First-principles data

r2SCAN meta-GGA gives SrRhZn3 (space group P4/nmm, No. 129) (remark: metallic, and in good metals electrons carry most of the heat) a Pugh's ratio B/G of 2.76, a v_l of 3.85 km s⁻¹, a shear-wave speed c_s of 1.90 km s⁻¹, a mean acoustic wave velocity of 2.14 km s⁻¹, a Debye temperature θ_D of 232 K and a minimum lattice thermal conductivity of 0.57 W/(m K).
r2SCAN meta-GGA predicts that MoFeAs (space group Pnma, No. 62) (remark: metallic, and in good metals electrons carry most of the heat) has a Pugh's ratio B/G of 2.06, a v_l of 5.60 km s⁻¹, a shear-wave speed c_s of 3.04 km s⁻¹, a mean acoustic wave velocity of 3.39 km s⁻¹, a Debye temperature θ_D of 423 K and a minimum lattice thermal conductivity of 1.1 W/(m K).
r2SCAN meta-GGA predicts that α-NaAlO2 has a Pugh's ratio B/G of 1.40, a v_l of 9.00 km s⁻¹, a shear-wave speed c_s of 5.44 km s⁻¹, a mean acoustic wave velocity of 6.01 km s⁻¹, a Debye temperature θ_D of 849 K and a minimum lattice thermal conductivity of 2.5 W/(m K).
r2SCAN meta-GGA gives Pd3Au3Zn2 (space group P-62m) (remark: metallic, and in good metals electrons carry most of the heat) a Pugh's ratio B/G of 3.59, a v_l of 3.90 km s⁻¹, a shear-wave speed c_s of 1.76 km s⁻¹, a mean acoustic wave velocity of 1.98 km s⁻¹, a Debye temperature θ_D of 236 K and a minimum lattice thermal conductivity of 0.66 W/(m K).